| compound | system | method | remark | segregation-induced change in GB specific resistance [fΩ m²] | Sharvin-corrected specific resistance [fΩ m²] | average electron reflection coefficient [%] | area-normalized Landauer conductance [×10¹⁵ S/m²] |
|---|---|---|---|---|---|---|---|
| Cu substituting for Al at the Σ5 (310)[001] symmetric tilt grain boundary in θ-CuAl2 | solute coverage of 1.1 nm⁻² | PBEsol + Landauer transport | the same calculation in r2SCAN missed its lab check on pure metals' clean boundaries; may include another fault beside the boundary; may not be converged | 0.031 | 0.478 | 31.4 | 0.6561 |